* AgAuPdSn (P3m1, trigonal), (11-20) surface, film thickness 9.2 Å: TM work function 4.45 eV
* AuPd4Zn5 (P4/mmm, tetragonal), (110) surface, film thickness 4.1 Å: optB88-vdW work function 4.83 eV
* Co2NiPd (P-6m2, hexagonal), (11-20) surface, film thickness 6.4 Å: HSE06 (remark: doubtful: the cells may be in different spin or electronic states, so their differences needn't come from the stated change) work function 4.28 eV
* IrNi3 (P4/mmm), (110) surface, 7.3 Å film: r²SCAN work function 5.05 eV
* GaYZr2 (Cmcm, orthorhombic), (110) surface, film thickness 4.2 Å: PBEsol work function 3.18 eV
* Ru2PtAl3 (Cmmm), (100) surface, 8.4 Å film: r²SCAN work function 4.85 eV
* AgFeZr4, thin (110)-oriented layer, around 9 angstroms thick, outermost zirconium swapped out for tantalum: PBEsol work function 3.77 eV
* La2MgNbO6 (R-3, rhombohedral), (11-20) surface, film thickness 8.6 Å: r²SCAN work function 3.32 eV
* PdZn3 (I4/mmm, tetragonal), (100) surface, film thickness 9.2 Å: HSE06 work function 4.33 eV
* C4RuSr3 (C2/m, monoclinic), (010) surface, film thickness 7.5 Å: r²SCAN+SOC work function 2.52 eV
* FeRu3Sc4 (I4/mmm, tetragonal), (100) surface, film thickness 6.7 Å: HSE06 work function 4.05 eV
* Ca3Mg4Sc (P4/mmm), (110) surface, 5.3 Å film: PBEsol work function 3.11 eV
* Sc4AgZn (P4/mmm), (110) surface, 6.9 Å film: r²SCAN work function 3.18 eV
* Cu5Pd6Ta, thin (010)-oriented layer, approximately 12 Å in thickness, {110}-oriented with respect to the parent tetragonal axes: r²SCAN work function 4.56 eV
* Cd3Zr (Pm-3m, cubic), (111) surface, film thickness 7.5 Å: LDA work function 4.04 eV
* Lu2CAt2 (P-3m1), sheet, 3 layers: rev-vdW-DF2 work function 4.21 eV
* O6PtRa2Sr (Fm-3m, cubic), (110) surface, film thickness 12.1 Å: mBEEF work function 4.60 eV
* CoTe2 (C2/m, monoclinic), (110) surface, film thickness 10.0 Å: MS-PBEl work function 4.73 eV
* SrNi2Ga2 (I4/mmm), (101) surface, 11.5 Å film: HSE06 work function 4.09 eV
* MgPtSc (Pnma, orthorhombic), (001) surface, film thickness 4.1 Å: HSE06 work function 2.85 eV
* AuIn3Sr2 (Cm, monoclinic), (010) surface, film thickness 9.7 Å: PBEsol work function 3.67 eV
* Ni5Pt4 (I4/mmm, tetragonal), (100) surface, film thickness 3.9 Å: HSEsol (remark: doubtful: the cells may be in different spin or electronic states, so their differences needn't come from the stated change) work function 4.36 eV
* ordered Hf0.5Ti0.5N (C2/m, monoclinic), (100) surface, film thickness 13.9 Å: optB86b-vdW work function 3.74 eV
* Br6Cs2U (Fm-3m, cubic), (111) surface, film thickness 19.1 Å: r²SCAN (remark: doubtful) work function 4.44 eV
* VO2 (I4/m), (100) surface, 5.0 Å film: LDA work function 5.51 eV [observed: VO2 (P21/c): work function = 4.81 eV]
* HfPt2ScSr, thin (100)-oriented layer, around 9 angstroms thick, outermost platinum swapped out for nickel: PBEsol work function 3.16 eV
* Ni3Zn2Zr (P-3m1, trigonal), (10-10) surface, film thickness 3.6 Å: AM05 work function 2.86 eV
* Ta5W (Cmmm, orthorhombic), (010) surface, film thickness 20.8 Å: LDA work function 4.98 eV
* HfOZr (P3m1, trigonal), (11-20) surface, film thickness 8.1 Å: r²SCAN work function 3.04 eV
* Mg2La3In4 (C2/m), (110) surface, 9.0 Å film: r²SCAN+SOC work function 3.17 eV
* FeIn2S4 (I-42m, tetragonal), (101) surface, film thickness 14.8 Å: PBEsol work function 5.01 eV
* Mg3Y3Cu2Ga (P-62m), (10-10) surface, 6.4 Å film: r²SCAN+D3(BJ)-ATM work function 3.07 eV